Computed values

Calculations on a Ca atom occupying a Si lattice site in β-Si₃N₄ (P6₃/m, no. 176) ([defect] = 1×10²⁰ cm⁻³, q = -2, ignoring scattering from mobile carriers) with PBEsol (partly with r²SCAN force constants) + T-matrix and Boltzmann transport (remark: the same calculation in r2SCAN missed its lab check on dopants that give free carriers; the defect's scattering is probably a little low; this method makes the pure crystal's conductivity far too high) yield an average defect scattering rate of 2 THz phonons from the force-constant difference alone of 12 ns⁻¹, an average defect scattering rate of 3 THz phonons from the force-constant difference alone of 180 ns⁻¹, an average defect scattering rate of 4 THz phonons from the force-constant difference alone of 220 ns⁻¹, an average defect scattering rate of 6 THz phonons from the force-constant difference alone of 250 ns⁻¹, an average defect scattering rate of 8 THz phonons from the force-constant difference alone of 200 ns⁻¹ and an average defect scattering rate of 12 THz phonons from the force-constant difference alone of 140 ns⁻¹.
With PBE0-D3(BJ)//ωB97X-D3(BJ), we obtain for the gas-phase dissociative electron attachment e⁻ + GeEtCl3 → GeEtCl2 + Cl⁻ (remark: not checked against measurements) a 0 K thermochemical threshold energy of 0.44 eV.
With ωB97X-D3(BJ), we obtain for gaseous BMe(OH)2⁺ (doublet, cation of: dihydroxy(methyl)borane) a Hirshfeld charge q(B) of 0.45 e, a q_Hirshfeld(CH₃) of 0.38 e, a lowest Hirshfeld charge on a single hydroxo ligand of 0.07 e, a highest sum of O and H Hirshfeld charges within one hydroxo ligand of 0.10 e, a Hirshfeld spin density on B of 0.17 and a CH3 spin population (Hirshfeld) of 0.63.
With HSE06 on r²SCAN geometries, we obtain for an O atom (bonded to 2 In and 2 Ga at 1.89 to 2.45 Å) in melt-quenched amorphous InGaZnO₄ (quench rate 270 K/ps) (non-defective cell, melt-quench realization 4) (remark: such values missed their lab check; a learned potential made the glass) a ¹⁷O quadrupolar coupling constant C_Q of 5.37 MHz.
With harmonic transition-state theory on r²SCAN+rVV10//rev-vdW-DF2, we obtain for the reaction HCl* → Cl* + H* on Si-terminated CoSi2(111) precovered with 16.1 Si per nm² (in-plane cell area 1.12 nm²) (remark: the same calculation in rev-vdW-DF2 missed its lab check on clean surfaces' barriers) a log10 k_fwd (s⁻¹) at 200 °C of 10.2, a log10 k_fwd (s⁻¹) at 300 °C of 10.5, a log10 k_fwd (s⁻¹) at 400 °C of 10.7, a 300 °C reverse rate constant per site at unit coverages, log10(k/s⁻¹) of -3.3 and a reactive sticking coefficient at 300 °C (log10) of -2.1.
With PBE0-D3(BJ)//ωB97X-D3(BJ), we obtain for gaseous RhClBr2 (name: dibromochlororhodium) (remark: a ground state's spin is unsure) a singlet–triplet splitting ΔEST (triplet minus singlet, no ZPE) of -0.12 eV and an electronic spin-state splitting (quintet minus singlet) of 0.14 eV.
Calculations on the gas-phase reaction HN(CH3)2 + cyclo[CH2SiH2CH2SiH2] → CH3N(CH3)SiH2CH2SiH2CH3 (second reactant: a molecular model of a carbosilane ring of two Si; surface modeled: a low-k organosilicate) with transition-state theory with Eckart tunneling on PW6B95-D3(BJ)//ωB97X-D3(BJ) (remark: not checked against measurements) yield a log10 k at 100 °C (high-pressure limit, k in cm³ molecule⁻¹ s⁻¹) of -29.2, a log10 k at 200 °C (high-pressure limit, k in cm³ molecule⁻¹ s⁻¹) of -26.1, a log10 k at 300 °C (high-pressure limit, k in cm³ molecule⁻¹ s⁻¹) of -24.1 and a log10 k at 400 °C (high-pressure limit, k in cm³ molecule⁻¹ s⁻¹) of -22.6.
With r2SCAN meta-GGA, we obtain for an O atom (bonded to 1 In, 1 Ga and 1 Zn; 3.07 Å from the defect) at an O vacancy (charge +2; the missing O was bonded to 2 In, 1 Ga and 1 Zn; nearest metals In at 2.1 Å, Zn at 2.4 Å, Ga at 2.4 Å, In at 2.7 Å and In at 3.5 Å) in a-InGaZnO (In:Ga:Zn = 2:1:1) (remark: not checked against measurements; a learned potential made the glass; the structure isn't a minimum in HSE06; without the cell's charged background, about 0.2 eV higher per unit of positive charge; with the core hole its sign may differ) an initial-state contribution to the O 1s binding energy shift from the average over O atoms in the defect-free film of -0.23 eV and an initial-state O 1s core-level shift (CLS) from the same atom's binding energy in the pristine structure of 0.30 eV.